First-principles data

- monoclinic Zr₄Pd₃PtSnGeSi₂ [Cm]: r²SCAN0 atomic volume 19.3 A^3/atom
- orthorhombic CrRu₂(100) slab [Pnma], 10.3 Å thick film: r²SCAN workfunction 4.42 eV